[DFT-r2SCAN] Rb2Pd3US6 (space group #69): site moments (U) = 1.81 μB
[DFT-r2SCAN] MoBe12 (space group #139): states at the Fermi level = 0.12 per eV per atom
[DFT-r2SCAN] Nb4Ru5Al (space group P4/mmm): formation energy = -0.40 eV per atom
[DFT-r2SCAN] MnGaPa2O8 (space group #12): formation energy = -3.00 eV per atom
[DFT-r2SCAN] CaBiF5 (space group #15): hydrostatic bulk modulus = 51.7 GPa
[r2SCAN+U] Na3VSiO4(BO3) (space group #11): nearest neighbours (B–O) = 1.33 Å, nearest neighbours (Si–O) = 1.62 Å, nearest neighbours (V–O) = 1.83 Å, nearest neighbours (Na–O) = 2.23 Å
[DFT-r2SCAN] SrAu4Cd2 (space group I4/mmm): shear modulus = 24.3 GPa, Young's modulus = 66.8 GPa, Poisson ratio = 0.37, density = 12.4 g/cm³, hydrostatic bulk modulus = 87.2 GPa, universal anisotropy index = 0.56
[DFT-r2SCAN] Sc3CBi (space group Pm-3m): wavelength (dip in reflectance) = 490 nm, reflectance (dip in reflectance) = 29 %
[DFT-r2SCAN] Y12Ni6Pb (space group Im-3): electrons outside the atoms per formula unit = 1.36
[DFT-HSE06] CsAgMgS2 (space group #67): calculated least direct gap = 3.28 eV, calculated band gap with spin-orbit coupling = 3.24 eV
[DFT-r2SCAN] TaCuGa (space group I4/mmm): colour CIELAB (L*) = 74, colour CIELAB (a*) = -1, colour CIELAB (b*) = 2, colour CIELAB (C*) = 2
[r2SCAN+U] BiMn(AsO4)2 (space group #119): formation energy = -1.46 eV per atom
[DFT-HSE06] Pr2SnS5 (space group Pbam) (remark: 4f levels left out): calculated least direct gap = 0.71 eV
[DFT-HSE06] Ac2SnCl2 (space group #164): calculated least direct gap = 1.14 eV, calculated band gap with spin-orbit coupling = 0.79 eV, calculated least direct gap with spin-orbit coupling = 1.08 eV
[r2SCAN+U] Ba2NpO5 (space group #15): nearest neighbours (Np–O) = 1.98 Å, nearest neighbours (Ba–O) = 2.62 Å
[r2SCAN+U+rVV10] V3SBr4Cl3 (space group #8): net magnetic moment = 0.00 μB per atom
[r2SCAN+rVV10] MgHgSe2 (space group #160): bulk modulus = 51 GPa
[DFT-r2SCAN] CaHg3F8 (space group #221): energy above hull = 0.0 meV/atom, cohesive energy = 3.15 eV/atom, density = 7.82 g/cm³, formation energy with spin-orbit coupling = -2.254 eV/atom
[DFT-r2SCAN] SrIrCuGa (space group #160): interband ε2 (3 eV) = 8.0, interband ε2 (5 eV) = 3.6
[DFT-r2SCAN] CeCd3P3 (space group #194): nearest neighbours (Cd–P) = 2.48 Å, nearest neighbours (Ce–P) = 2.98 Å
[DFT-r2SCAN] ZrAgZnSn (space group #47): states at the Fermi level = 0.33 per eV per atom
[DFT-r2SCAN] ZnPd2PtO6 (space group Cmmm): states at the Fermi level per eV per atom of its element (Zn 3d) = 0.001, states at the Fermi level per eV per atom of its element (Pd 4d) = 0.073, states at the Fermi level per eV per atom of its element (Pt 5d) = 0.28, states at the Fermi level per eV per atom of its element (O 2p) = 0.028
[DFT-r2SCAN] Ti2WSn (space group #123): resistivity times mean free path along worst axis = 27.8 ×10⁻¹⁶ Ω m²
[DFT-r2SCAN] Zn3GaAlSe6 (space group #146): shear modulus = 26.1 GPa, Young's modulus = 66.0 GPa, Poisson ratio = 0.26, density = 4.83 g/cm³, hydrostatic bulk modulus = 45.9 GPa, universal anisotropy index = 0.21
[DFT-r2SCAN] Hf2Co3Al (space group #194): plasma frequency = 2.94 eV, rms Fermi velocity = 2.34 ×10⁵ m/s, resistivity times mean free path = 14.5 ×10⁻¹⁶ Ω m², lowest plasma frequency = 2.44 eV, highest plasma frequency = 3.76 eV, resistivity times mean free path along best axis = 9.65 ×10⁻¹⁶ Ω m²
[DFT-r2SCAN] EuP6N12H4 (space group #42): bulk over shear modulus = 1.55, longitudinal sound speed = 7.44 km/s, transverse sound speed = 4.38 km/s, mean sound speed = 4.86 km/s, Debye temperature = 657 K, minimum lattice thermal conductivity = 1.9 W/(m K)
[DFT-r2SCAN] MgRuAl (space group #107): mean Bader charge (Mg) = 1.56 e, mean Bader charge (Ru) = -2.83 e, mean Bader charge (Al) = 1.27 e
[r2SCAN+rVV10] CsInCl2 (space group C2/m): electron mass (along b) = 0.42 m_e, electron mass (at 23° from the normal to the bc plane) = 1.0 m_e, electron mass (at 19° from [10−1]) = 5.2 m_e
[DFT-r2SCAN] Co2S3 (space group R-3c): energy above hull = 23 meV/atom, cohesive energy = 4.16 eV/atom, density = 5.10 g/cm³ [experiment: Co2S3 (phase not stated): density 4.8 g/cm³]
[DFT-r2SCAN] K2Pd2US4 (space group #12): states at Fermi level with spin-orbit coupling = 0.29 per eV per atom
[DFT-r2SCAN] PdPt3Al4 (space group #146): bulk modulus = 195 GPa
[DFT-r2SCAN] bodieite (Bi2(SO4)(TeO3)2): hole mass (at 10° from a) = 2.9 m_e, hole mass (along b) = 7.6 m_e, hole mass (at 10° from the normal to the ab plane) = 7.7 m_e